Relaxed structures from a DFT study of W on Hf's site near the interface of monoclinic HfO2(001) on amorphous SiO2

They can include metastable forms and reference structures, such as a clean host or a free molecule. Learned potentials proposed many of the starting structures, and made any amorphous part.

A periodic cell (Hf49O178Si39W, charge +3, net moment 1 μB), relaxed in r2SCAN:
267
Lattice="11.4649 0 0 0.1224 11.5557 0 0 0 26.6217" pbc="T T T"
O 2.947 8.628 0.006
O 10.526 1.84 0.096
O 0.557 4.096 0.073
O 7.988 8.803 0.09
O 3.488 11.341 0.092
O 6.125 4.272 0.333
O 1.367 6.749 0.333
O 2.814 2.319 0.523
O 9.654 5.29 0.539
O 0.648 9.303 0.511
O 7.482 0.249 0.605
Hf 5.72 11.404 0.646
O 5.347 7.166 0.708
W 3.611 6.88 0.848
Hf 10.04 9.017 0.974
Hf 0.797 2.228 1.224
Hf 7.784 4.484 1.235
Hf 9.156 0.776 1.395
Hf 4.752 3.185 1.376
Hf 2.419 10.124 1.522
O 3.604 5.225 1.643
Hf 0.124 5.565 1.619
Hf 6.914 8.038 1.712
O 1.215 0.289 1.766
O 8.304 2.669 1.796
O 5.887 9.729 1.885
O 10.649 7.358 2.032
O 5.436 1.449 2.329
O 7.726 6.168 2.425
O 3.291 8.122 2.377
O 10.162 10.665 2.413
O 0.914 3.753 2.559
O 10.831 1.716 2.736
O 8.607 8.668 2.719
O 6.29 4 2.819
O 3.853 10.899 2.795
O 1.535 6.197 2.982
O 3.548 2.94 3.158
O 10.287 5.088 3.223
O 8.142 0.538 3.265
O 1.329 9.706 3.272
O 5.877 7.563 3.435
Hf 7.157 2.281 3.687
Hf 9.495 6.95 3.732
Hf 0.349 11.536 3.666
Hf 2.54 4.623 3.809
Hf 4.877 9.349 3.767
Hf 3.96 1.084 4.002
Hf 8.683 10.308 4.12
Hf 10.839 3.329 4.168
Hf 6.298 5.669 4.172
Hf 1.72 7.897 4.166
O 1.945 0.807 4.381
O 8.85 3.011 4.513
O 4.299 5.387 4.458
O 6.653 10.006 4.46
O 11.204 7.541 4.608
O 5.851 1.311 5.003
O 1.29 3.63 5.127
O 8.209 5.919 5.101
O 3.624 8.257 5.089
O 10.565 10.538 5.056
O 11.161 1.456 5.336
O 6.597 3.781 5.382
O 8.936 8.384 5.37
O 4.378 10.726 5.354
O 2.065 6.061 5.48
O 3.588 2.072 5.858
O 8.278 11.303 5.917
O 10.486 4.379 5.962
O 5.946 6.6 6.024
O 1.356 8.925 5.97
Hf 1.592 1.725 6.303
Hf 6.271 10.959 6.316
Hf 8.467 4.056 6.365
Hf 3.934 6.345 6.394
Hf 10.824 8.613 6.384
Hf 9.9 0.423 6.73
Hf 5.319 2.744 6.712
Hf 3.107 9.649 6.747
Hf 0.743 5.054 6.837
Hf 7.687 7.345 6.796
O 2.123 11.425 7.03
O 8.973 2.242 7.138
O 4.366 4.529 7.141
O 6.697 9.118 7.096
O 11.309 6.851 7.267
O 6.205 1.044 7.645
O 1.644 3.337 7.718
O 3.994 7.947 7.743
O 10.879 10.273 7.666
O 8.562 5.651 7.77
O 4.771 10.513 7.939
O 0.094 1.283 7.952
O 7.003 3.621 7.997
O 9.335 8.196 8.025
O 2.444 5.899 8.075
O 8.819 0.088 8.514
O 4.268 2.416 8.523
O 2.043 9.302 8.589
O 11.149 4.701 8.66
O 6.645 7.029 8.683
Hf 7.906 1.877 8.92
Hf 1.077 11.11 8.896
Hf 3.323 4.183 8.985
Hf 5.656 8.804 8.954
Hf 10.213 6.521 9.098
Hf 4.693 0.593 9.296
Hf 0.147 2.872 9.393
Hf 9.37 9.835 9.366
Hf 7.087 5.201 9.453
Hf 2.468 7.505 9.455
O 2.696 0.265 9.651
O 7.379 9.562 9.702
O 9.628 2.432 9.888
O 5.07 4.885 9.875
O 0.502 7.113 9.953
O 11.271 10.104 10.236
O 6.581 0.85 10.254
O 2.036 3.133 10.303
O 8.959 5.38 10.407
O 4.39 7.734 10.409
O 0.453 0.976 10.544
O 7.323 3.299 10.543
O 5.14 10.227 10.523
O 2.791 5.581 10.666
O 9.631 7.955 10.703
O 4.31 1.597 11.09
O 8.966 10.981 11.118
O 2.09 8.763 11.211
O 11.272 3.795 11.311
Hf 2.308 1.172 11.542
O 6.694 6.097 11.523
Hf 9.211 3.634 11.62
Hf 7.066 10.495 11.595
Hf 4.697 5.902 11.664
Hf 11.469 8.354 11.717
Hf 6.122 2.209 11.811
Hf 10.604 0.045 11.865
Hf 1.604 4.498 12.01
Hf 3.959 9.446 11.966
O 7.461 8.766 12.34
O 2.988 11.057 12.286
Hf 8.361 7.048 12.393
O 4.963 3.846 12.519
O 1.527 7.213 12.61
O 9.629 1.683 12.826
O 10.918 9.903 12.751
O 7.207 0.694 12.882
O 2.529 2.849 12.88
O 0.716 0.666 13.144
O 7.603 3.101 13.057
O 9.411 4.957 13.087
O 10.441 7.16 13.145
O 4.108 7.689 13.062
O 5.459 10.515 13.096
O 3.214 5.437 13.25
O 4.767 1.567 13.636
Si 3.989 3.054 13.593
O 0.578 5.098 13.563
Si 8.234 1.734 13.682
Si 2.771 6.945 13.663
Si 10.596 5.691 13.929
Si 5.05 0.029 14.294
O 8.062 6.933 14.348
O 1.594 9.85 14.284
Si 0.85 11.325 14.495
O 3.858 3.538 15.076
O 2.335 7.442 15.129
O 3.944 10.979 15.1
O 10.812 11.076 15.093
O 8.194 1.705 15.295
O 6.169 0.237 15.412
O 10.464 5.425 15.512
O 8.959 9.139 15.481
Si 1.594 8.833 15.568
O 1.58 0.474 15.697
Si 8.226 7.698 15.756
O 11.501 8.648 15.923
Si 10.336 9.796 15.995
Si 6.888 1.4 16.272
Si 2.918 11.149 16.334
O 5.974 2.742 16.419
O 6.769 7.902 16.392
Si 4.596 3.609 16.511
O 2.395 9.649 16.727
O 4.798 5.186 16.771
O 9.047 6.922 16.943
Si 10.278 5.883 17.064
O 10.184 10.3 17.5
O 3.471 0.363 17.565
O 3.53 3.011 17.552
O 0.168 6.605 17.568
O 4.579 7.745 17.64
O 7.204 0.813 17.737
Si 6.087 8.357 17.771
Si 4.215 6.183 17.919
O 6.314 9.944 17.864
O 2.636 6.008 18.087
O 10.033 4.701 18.187
Si 3.095 1.714 18.398
O 1.519 1.681 18.706
Si 7.031 11.101 18.742
Si 1.226 6.373 18.762
Si 10.054 10.571 19.076
O 6.679 7.728 19.16
O 4.981 5.708 19.263
O 10.752 0.353 19.436
O 8.463 10.692 19.398
O 1.366 7.71 19.641
O 3.987 1.753 19.727
Si 10.734 4.376 19.651
O 0.686 5.163 19.688
Si 0.384 1.456 19.846
O 10.75 9.361 19.908
O 5.947 11.394 19.903
O 11.017 2.826 19.959
Si 6.17 6.471 20.035
O 7.403 5.482 20.309
Si 0.732 8.909 20.486
O 1.815 10.126 20.469
Si 4.814 0.791 20.716
O 9.826 4.872 20.904
O 1.165 1.001 21.222
Si 8.36 5.019 21.52
O 5.519 6.863 21.488
O 3.668 -0.001 21.585
O 5.82 1.713 21.576
Si 2.188 11.24 21.595
O 5.231 4.222 21.996
O 0.545 8.462 22.047
O 7.767 3.605 22.118
Si 6.268 3.026 22.362
Si 5.082 5.736 22.551
O 8.339 6.175 22.694
O 1.714 10.594 23.045
O 3.592 5.885 23.131
Si 0.758 9.304 23.398
O 6.104 2.565 23.928
O 6.027 5.852 23.871
Si 7.434 6.609 23.968
O 10.8 9.764 24.006
O 7.159 8.178 24.225
O 10.184 0.688 24.328
O 11.345 2.971 24.41
O 1.732 4.8 24.433
Si 3.262 5.199 24.544
O 8.306 10.441 24.519
O 3.583 1.472 24.603
O 1.347 8.338 24.584
O 10.708 5.466 24.764
Si 9.845 10.762 24.805
Si 4.855 2.478 24.909
O 4.147 3.932 25.011
Si 0.358 4.358 25.078
Si 11.143 1.603 25.196
O 8.163 6.075 25.332
Si 7.311 9.408 25.269
O 1.169 1.06 25.694
O 3.541 6.273 25.735
O 5.968 10.161 25.725
Si 9.709 6.203 25.784
Si 2.798 1.115 25.974
O 10.272 7.678 26.049
Si 1.391 8.198 26.175
O 5.274 1.876 26.387
O 10.008 10.761 26.437

A periodic cell (Hf49O178Si39W, net moment 2 μB), relaxed in r2SCAN:
267
Lattice="11.4649 0 0 0.1224 11.5557 0 0 0 26.6217" pbc="T T T"
O 0.946 6.552 0
O 10.476 1.779 0.051
O 3.452 11.216 0.079
O 7.991 8.975 0.196
O 3.034 8.177 0.283
O 5.696 4.631 0.369
W 4.189 6.272 0.407
O 5.789 7.226 0.394
O 2.78 2.218 0.504
O 0.741 9.152 0.451
O 7.437 0.29 0.554
O 9.594 5.23 0.585
Hf 5.674 11.406 0.675
Hf 10.083 8.99 0.943
Hf 7.583 4.602 1.121
Hf 0.751 2.189 1.196
Hf 9.085 0.822 1.369
Hf 4.597 3.168 1.435
Hf 0.144 5.556 1.556
Hf 2.413 9.955 1.577
O 1.182 0.273 1.749
O 8.159 2.772 1.661
O 3.544 4.985 1.726
Hf 6.889 8.089 1.741
O 5.847 9.789 1.903
O 10.63 7.326 1.985
O 5.419 1.452 2.349
O 7.706 6.145 2.426
O 10.075 10.712 2.357
O 0.908 3.74 2.51
O 10.765 1.752 2.697
O 8.649 8.657 2.748
O 6.218 4.036 2.766
O 3.221 8.491 2.771
O 3.826 10.993 2.783
O 1.532 6.264 2.907
O 8.102 0.599 3.238
O 3.479 2.887 3.201
O 10.322 5.112 3.248
O 1.116 9.709 3.215
O 5.814 7.563 3.414
Hf 7.108 2.332 3.646
Hf 0.319 11.55 3.608
Hf 2.554 4.69 3.716
Hf 9.524 6.953 3.718
Hf 4.785 9.372 3.769
Hf 3.939 1.066 4.019
Hf 10.84 3.358 4.134
Hf 8.658 10.334 4.083
Hf 6.283 5.697 4.164
Hf 1.768 7.942 4.151
O 1.905 0.793 4.398
O 8.825 3.053 4.462
O 4.293 5.392 4.48
O 6.66 10.014 4.461
O 11.203 7.573 4.586
O 5.845 1.343 5.004
O 10.526 10.574 5.028
O 1.285 3.668 5.092
O 8.199 5.944 5.094
O 3.668 8.251 5.244
O 11.13 1.491 5.325
O 6.576 3.803 5.354
O 2.059 6.1 5.444
O 8.938 8.407 5.393
O 4.36 10.754 5.354
O 3.57 2.074 5.886
O 1.35 9.018 5.912
O 8.265 11.341 5.9
O 10.476 4.387 5.955
O 5.948 6.621 6.03
Hf 1.569 1.746 6.277
Hf 8.462 4.07 6.327
Hf 10.836 8.636 6.349
Hf 6.277 10.967 6.287
Hf 3.921 6.376 6.398
Hf 9.895 0.436 6.695
Hf 5.3 2.759 6.7
Hf 0.752 5.072 6.792
Hf 7.697 7.362 6.782
Hf 3.1 9.662 6.769
O 2.135 11.468 7.047
O 8.954 2.251 7.114
O 4.372 4.545 7.148
O 6.715 9.142 7.112
O 11.312 6.873 7.243
O 6.197 1.06 7.64
O 10.869 10.298 7.639
O 1.641 3.361 7.706
O 8.568 5.662 7.755
O 3.995 7.959 7.812
O 0.084 1.303 7.946
O 4.776 10.524 7.939
O 7.004 3.639 7.979
O 9.346 8.204 8.048
O 2.438 5.921 8.056
O 8.805 0.09 8.507
O 4.264 2.433 8.53
O 1.987 9.304 8.515
O 11.144 4.717 8.624
O 6.657 7.039 8.681
Hf 7.902 1.886 8.892
Hf 1.078 11.127 8.878
Hf 3.32 4.216 8.979
Hf 5.665 8.814 8.955
Hf 10.228 6.528 9.079
Hf 4.698 0.605 9.281
Hf 0.157 2.903 9.372
Hf 7.097 5.212 9.428
Hf 9.375 9.851 9.356
Hf 2.495 7.559 9.471
O 2.702 0.252 9.673
O 7.395 9.529 9.742
O 9.63 2.448 9.86
O 5.094 4.896 9.867
O 0.526 7.104 9.934
O 6.587 0.845 10.242
O 11.254 10.135 10.204
O 2.021 3.18 10.304
O 8.96 5.382 10.396
O 4.434 7.739 10.415
O 0.457 0.999 10.549
O 7.326 3.299 10.528
O 5.136 10.237 10.522
O 2.831 5.606 10.649
O 9.69 7.914 10.751
O 4.315 1.625 11.07
O 2.111 8.845 11.122
O 8.968 10.966 11.138
O 11.252 3.875 11.262
Hf 2.314 1.209 11.532
O 6.72 6.123 11.534
Hf 9.213 3.634 11.587
Hf 4.715 5.922 11.642
Hf 7.062 10.458 11.611
Hf 0.117 8.247 11.728
Hf 6.131 2.196 11.79
Hf 10.754 11.535 11.838
Hf 3.857 9.466 11.913
Hf 1.556 4.592 12.042
Hf 8.422 7.035 12.392
O 7.539 8.767 12.397
O 3.032 11.149 12.364
O 5.011 3.85 12.498
O 1.472 6.878 12.588
O 11.002 9.836 12.721
O 9.644 1.657 12.794
O 7.211 0.67 12.878
O 2.541 2.887 12.851
O 7.61 3.075 13.044
O 4.015 7.714 13.021
O 9.359 4.934 13.1
O 5.464 10.5 13.096
O 0.698 0.656 13.156
O 10.499 7.066 13.191
O 3.295 5.389 13.288
O 4.78 1.587 13.612
Si 8.254 1.708 13.642
Si 3.999 3.094 13.551
Si 2.726 6.882 13.607
O 0.483 4.775 13.672
Si 10.592 5.575 13.959
Si 5.04 0.041 14.25
O 1.609 9.822 14.277
O 8.123 6.939 14.383
Si 0.846 11.293 14.478
O 3.883 3.498 15.068
O 2.312 7.4 15.089
O 3.943 11.018 15.101
O 10.808 11.034 15.086
O 8.214 1.678 15.267
O 6.152 0.24 15.395
Si 1.614 8.794 15.548
O 10.413 5.365 15.564
O 8.962 9.15 15.595
O 1.546 0.421 15.721
Si 8.268 7.676 15.791
O 11.527 8.629 15.95
Si 10.372 9.783 16.035
Si 6.907 1.382 16.235
Si 2.915 11.121 16.326
O 6.013 2.735 16.431
O 6.799 7.827 16.428
Si 4.619 3.58 16.489
O 2.44 9.6 16.703
O 4.795 5.161 16.761
O 9.1 6.934 17.005
Si 10.302 5.859 17.101
O 3.56 2.975 17.539
O 10.307 10.313 17.546
O 3.437 0.321 17.59
O 0.238 6.534 17.558
O 7.239 0.781 17.7
O 4.619 7.707 17.698
Si 6.134 8.312 17.798
Si 4.265 6.137 17.946
O 6.371 9.899 17.87
O 2.694 5.969 18.191
O 10.044 4.729 18.286
Si 3.117 1.694 18.401
O 1.546 1.719 18.744
Si 7.078 11.082 18.718
Si 1.261 6.374 18.793
Si 10.116 10.59 19.113
O 5.098 5.628 19.238
O 6.739 7.695 19.189
O 8.512 10.696 19.385
O 10.78 0.39 19.489
O 1.383 7.753 19.605
O 4.036 1.736 19.715
Si 10.753 4.413 19.748
O 0.694 5.219 19.773
Si 0.425 1.486 19.896
O 5.989 11.377 19.874
O 11.063 2.86 20.031
O 10.794 9.398 19.99
Si 6.235 6.429 20.054
O 7.475 5.469 20.382
Si 0.793 8.925 20.523
O 1.864 10.152 20.471
Si 4.869 0.776 20.703
O 9.862 4.884 21.027
O 1.226 1.018 21.252
O 5.516 6.832 21.465
O 5.892 1.678 21.558
Si 8.38 4.994 21.635
Si 2.241 11.247 21.619
O 3.848 11.551 21.579
O 5.331 4.193 21.936
O 0.691 8.44 22.072
O 7.822 3.543 22.174
Si 6.308 2.982 22.385
Si 5.04 5.684 22.495
O 8.252 6.109 22.832
O 3.478 5.709 22.854
O 1.784 10.599 23.055
Si 0.883 9.271 23.454
O 6.06 2.534 23.932
O 5.869 5.864 23.883
O 10.883 9.681 23.987
Si 7.317 6.528 24.108
O 1.53 4.704 24.178
O 10.182 0.59 24.26
Si 3.064 5.086 24.287
O 11.214 2.9 24.359
O 7.143 8.093 24.395
O 8.351 10.322 24.48
O 3.595 1.326 24.636
O 1.555 8.379 24.621
O 3.973 3.836 24.768
O 10.534 5.372 24.753
Si 9.888 10.66 24.776
Si 4.778 2.439 24.895
Si 0.237 4.298 25.02
Si 11.093 1.532 25.16
Si 7.319 9.41 25.348
O 8.006 5.844 25.442
O 3.297 6.241 25.379
O 1.133 1.006 25.635
O 5.976 10.219 25.701
Si 9.599 6.124 25.828
Si 2.746 0.991 25.983
O 9.963 7.659 25.992
Si 1.565 7.977 26.204
O 5.266 1.993 26.395
O 10.076 10.713 26.389
O 0.529 3.985 26.605

A periodic cell (Hf49O178Si39W, charge -1, net moment 3 μB), relaxed in r2SCAN:
267
Lattice="11.4649 0 0 0.1224 11.5557 0 0 0 26.6217" pbc="T T T"
O 0.539 4.073 0.05
O 10.497 1.817 0.111
O 2.916 8.689 0.053
O 7.946 8.825 0.111
O 3.455 11.319 0.108
O 1.216 6.752 0.238
O 6.171 4.16 0.301
O 2.77 2.292 0.496
O 9.644 5.284 0.528
O 0.599 9.308 0.522
O 7.455 0.239 0.637
Hf 5.672 11.397 0.718
O 5.411 7.019 0.833
W 3.453 6.808 0.881
Hf 9.992 9.006 0.989
Hf 0.786 2.226 1.228
Hf 7.764 4.489 1.258
Hf 9.121 0.783 1.415
Hf 4.718 3.229 1.389
Hf 0.153 5.579 1.594
Hf 2.413 10.079 1.568
Hf 6.798 7.95 1.658
O 1.197 0.31 1.786
O 8.308 2.679 1.821
O 3.596 4.88 1.772
O 5.851 9.721 1.901
O 10.626 7.342 2.002
O 5.48 1.446 2.378
O 10.132 10.689 2.401
O 0.908 3.752 2.546
O 7.758 6.16 2.478
O 3.253 8.359 2.613
O 10.81 1.741 2.75
O 8.63 8.67 2.74
O 6.298 4.022 2.834
O 3.862 10.966 2.784
O 1.542 6.228 2.955
O 3.534 2.832 3.23
O 10.303 5.099 3.225
O 8.144 0.554 3.301
O 1.229 9.734 3.287
O 5.913 7.585 3.535
Hf 7.139 2.289 3.691
Hf 2.65 4.63 3.67
Hf 9.49 6.965 3.71
Hf 4.832 9.327 3.746
Hf 0.336 11.552 3.658
Hf 3.979 1.047 4.027
Hf 1.774 7.922 4.143
Hf 8.664 10.29 4.1
Hf 10.867 3.357 4.152
Hf 6.315 5.696 4.175
O 1.938 0.781 4.42
O 8.857 3.031 4.518
O 4.33 5.38 4.513
O 6.654 10.037 4.469
O 11.209 7.571 4.581
O 5.868 1.306 5.05
O 1.312 3.635 5.11
O 8.223 5.921 5.131
O 10.544 10.547 5.058
O 3.658 8.234 5.191
O 11.15 1.464 5.35
O 6.602 3.769 5.401
O 8.937 8.386 5.396
O 4.37 10.712 5.358
O 2.075 6.088 5.47
O 3.6 2.042 5.917
O 1.363 8.975 5.939
O 8.281 11.293 5.948
O 10.501 4.386 5.969
O 5.966 6.579 6.081
Hf 1.595 1.738 6.282
Hf 8.484 4.051 6.346
Hf 10.85 8.615 6.347
Hf 6.28 10.953 6.297
Hf 3.934 6.35 6.398
Hf 9.907 0.412 6.71
Hf 5.321 2.741 6.722
Hf 3.111 9.645 6.748
Hf 0.784 5.056 6.784
Hf 7.705 7.338 6.795
O 8.975 2.233 7.145
O 6.714 9.114 7.117
O 2.142 11.443 7.055
O 4.373 4.523 7.167
O 11.319 6.85 7.25
O 6.217 1.044 7.673
O 1.66 3.35 7.726
O 10.883 10.276 7.658
O 8.582 5.647 7.789
O 4.008 7.952 7.796
O 4.785 10.516 7.948
O 0.104 1.289 7.963
O 7.022 3.623 8.011
O 2.453 5.91 8.076
O 9.356 8.189 8.053
O 8.832 0.078 8.538
O 2.009 9.292 8.526
O 4.282 2.419 8.559
O 11.157 4.699 8.64
O 6.671 7.027 8.711
Hf 7.917 1.868 8.909
Hf 1.093 11.108 8.879
Hf 3.328 4.199 8.989
Hf 5.673 8.8 8.951
Hf 10.24 6.507 9.074
Hf 4.713 0.588 9.292
Hf 0.168 2.887 9.376
Hf 7.108 5.197 9.442
Hf 9.389 9.829 9.36
Hf 2.502 7.549 9.463
O 2.715 0.237 9.685
O 7.401 9.528 9.74
O 9.643 2.432 9.886
O 5.102 4.882 9.883
O 0.536 7.097 9.937
O 11.266 10.115 10.218
O 6.599 0.826 10.267
O 2.028 3.16 10.32
O 8.967 5.377 10.428
O 4.434 7.721 10.418
O 5.144 10.219 10.529
O 0.466 0.98 10.557
O 7.338 3.283 10.551
O 2.835 5.585 10.663
O 9.695 7.906 10.75
O 4.326 1.606 11.091
O 2.116 8.838 11.129
O 8.975 10.946 11.154
O 11.26 3.862 11.278
Hf 2.322 1.193 11.535
O 6.72 6.105 11.55
Hf 9.222 3.618 11.6
Hf 4.716 5.91 11.646
Hf 7.069 10.443 11.612
Hf 0.123 8.243 11.72
Hf 6.14 2.181 11.804
Hf 10.759 11.523 11.838
Hf 3.859 9.454 11.914
Hf 1.564 4.575 12.044
Hf 8.428 7.014 12.376
O 7.541 8.744 12.389
O 3.041 11.136 12.381
O 5.014 3.834 12.513
O 1.471 6.872 12.588
O 11.015 9.828 12.73
O 9.649 1.64 12.814
O 7.215 0.653 12.896
O 2.542 2.871 12.859
O 4.011 7.714 13.036
O 7.615 3.06 13.066
O 9.368 4.918 13.114
O 5.473 10.481 13.104
O 0.705 0.652 13.156
O 10.498 7.059 13.189
O 3.297 5.386 13.298
O 4.781 1.568 13.629
Si 4 3.072 13.555
Si 2.721 6.876 13.61
Si 8.257 1.691 13.658
O 0.496 4.771 13.682
Si 10.604 5.572 13.953
Si 5.039 0.019 14.254
O 1.605 9.813 14.283
O 8.099 6.917 14.37
Si 0.843 11.284 14.471
O 3.869 3.48 15.071
O 2.292 7.391 15.093
O 3.941 10.992 15.103
O 10.798 11.037 15.068
O 8.208 1.66 15.285
O 6.143 0.222 15.408
O 10.42 5.38 15.558
Si 1.598 8.786 15.551
O 8.946 9.135 15.55
O 1.541 0.408 15.72
Si 8.242 7.668 15.767
O 11.508 8.639 15.953
Si 10.344 9.785 16.005
Si 6.894 1.369 16.243
Si 2.908 11.105 16.322
O 6.001 2.726 16.434
O 6.779 7.831 16.416
Si 4.606 3.57 16.489
O 2.424 9.589 16.71
O 4.78 5.152 16.753
O 9.066 6.931 16.99
Si 10.278 5.87 17.088
O 3.545 2.968 17.539
O 10.23 10.338 17.504
O 3.433 0.312 17.58
O 0.187 6.575 17.577
O 7.21 0.775 17.715
O 4.587 7.701 17.663
Si 6.103 8.3 17.788
Si 4.224 6.135 17.921
O 6.346 9.887 17.867
O 2.647 5.975 18.132
O 10.03 4.712 18.242
Si 3.096 1.682 18.389
O 1.518 1.694 18.707
Si 7.042 11.07 18.724
Si 1.234 6.374 18.783
Si 10.076 10.586 19.078
O 5.017 5.63 19.235
O 6.675 7.678 19.188
O 8.479 10.685 19.389
O 10.751 0.376 19.465
O 1.381 7.733 19.626
O 3.996 1.724 19.712
Si 10.731 4.396 19.705
O 0.677 5.196 19.74
Si 0.399 1.471 19.863
O 10.775 9.377 19.906
O 5.943 11.356 19.872
O 11.038 2.844 19.987
Si 6.166 6.408 20.055
O 7.412 5.434 20.324
Si 0.758 8.926 20.495
O 1.834 10.149 20.457
Si 4.841 0.776 20.703
O 9.822 4.869 20.958
O 1.199 1.017 21.22
O 5.888 1.692 21.508
O 5.471 6.795 21.474
Si 8.347 5.01 21.576
Si 2.209 11.249 21.607
O 3.817 11.551 21.58
O 5.258 4.166 21.965
O 0.576 8.478 22.043
O 7.781 3.584 22.166
Si 6.279 2.98 22.385
Si 5.037 5.665 22.558
O 8.296 6.198 22.697
O 1.716 10.608 23.032
O 3.534 5.763 23.062
Si 0.748 9.325 23.415
O 6.006 5.804 23.845
O 6.078 2.443 23.905
O 10.765 9.796 23.929
Si 7.385 6.598 24.004
O 10.122 0.678 24.331
O 1.706 4.614 24.333
O 7.088 8.157 24.266
O 11.209 2.965 24.424
Si 3.213 5.138 24.543
O 8.274 10.388 24.496
O 3.545 1.393 24.587
O 1.33 8.396 24.596
O 10.723 5.493 24.759
Si 9.802 10.742 24.804
Si 4.819 2.399 24.907
O 4.149 3.854 24.902
Si 0.333 4.334 25.064
Si 11.089 1.586 25.212
O 8.152 6.017 25.308
Si 7.263 9.403 25.313
O 1.128 1.039 25.649
O 3.465 6.218 25.633
O 5.941 10.202 25.731
Si 9.694 6.202 25.784
Si 2.761 1.075 25.978
O 10.153 7.711 26.009
Si 1.412 8.23 26.2
O 5.223 1.822 26.38
O 9.98 10.742 26.417
